Computed values

cubic Si in Fd3̄m, no. 227, cleavage along a (100) plane doped with Bi at Si sites, Bi areal density 1.69 nm⁻², i.e. 1 per 4 in-plane primitive cells, uncharged cell, interlayer spacing 1.36 Å at the cut | r2SCAN+rVV10 on r2SCAN geometries (remark: not checked against measurements) | change in the rigid work of separation per Bi atom (from the pure crystal's): -3.74 eV | peak traction (in rigid separation, estimated at r2SCAN's peak opening): 29.4 GPa | relative change in the peak traction (from the pure crystal's, estimated at r2SCAN's peak opening): -13.2 %